Crystal & Symmetry & System & Theory & Remark & Result \\
\hline
vacancy-compensated, anion-doped Pca2₁ HfO$_{2}$ with N on 6.25% of anion sites and 3.12% of O sites empty & - & zero stress, Hf$_{32}$O$_{58}$N$_{4}$ supercell, homogeneous switching with the polar and spacer layers exchanging roles & LDA & not checked against measurements & switching barrier 58.8 meV per formula unit; energy of the reversed state relative to the start, with the dopants left in place 40.6 meV per formula unit; spontaneous polarization (half the charge switched along c) 49.6 μC/cm² \\
MgO & Fm-3m & Ni on Mg's site, neutral, 2 unpaired electrons & HSE06 (partly with r²SCAN force constants) + T-matrix and Boltzmann transport & the same calculation in r2SCAN missed its lab check; leaves out scattering by the defect's spin or reorientation & threshold defect concentration (lowering the lattice thermal conductivity at 300 K by 10%) 6.2e+19 cm⁻³ \\
electron-induced heterolytic dissociation Ni(CO)$_{2}$ → Ni(CO)⁻ + CO⁺ in the gas phase & - & - & PBE0-D3(BJ)//ωB97X-D3(BJ) & not checked against measurements & thermochemical threshold energy at 0 K 15.30 eV \\
the reaction Mo(CH3)F4* + H* → MoF4* + CH4* on Mo(110) & - & - & optB88-vdW//rev-vdW-DF2 & this method puts whole depositions too far uphill & reaction energy (each species adsorbed separately) -0.17 eV \\
an extra Co atom in hydrogenated amorphous silicon carbonitride (SiCN:H) with 39% H & - & charge +1, mean over cells & PBEsol on r²SCAN geometries & not checked against measurements; the glass is a bond-switching model & barrier to migrate 10 Å from its lowest site 1.55 eV \\
aqueous process yielding the trigonal-bipyramidal anion [SnF(OH)$_{4}$]⁻ from the octahedral anion [SnF(OH)$_{4}$(H$_{2}$O)]⁻ (singlet reactant and product) & - & equation balanced using liquid H2O & ωB97M-V/SMD//B3LYP-D4 with 12 explicit outer waters and a learned potential's vibrations & not checked against measurements; unsure by about 10 kJ/mol & standard Gibbs energy change at 25 °C 32.0 kJ/mol \\
gas-phase dissociation HfCl4(thf)⁻ → HfCl3(thf)⁻ + Cl & - & thf: tetrahydrofuran & ωB97M-V//ωB97X-D3(BJ) & not checked against measurements & dissociation energy at 0 K 5.10 eV \\
reaction WH2Cp2* + H* → WH2(Cp)* + CpH* on W(110) & - & - & optB88-vdW//rev-vdW-DF2 & the same calculation in rev-vdW-DF2 missed its lab check; the barrier may be far too high, as the path may not begin at the reactant's lowest pose; only an estimate, as no saddle converged & activation barrier from the separately adsorbed reactants 1.62 eV \\